DFT results

When the (100) surface plane of FeNiB2 in Pmn21 (4.6 Å thick layer) is calculated with DFT-LDA (remark: doubtful), the N(E) within ~0.2 eV of E_F is 0.513 states/eV per atom.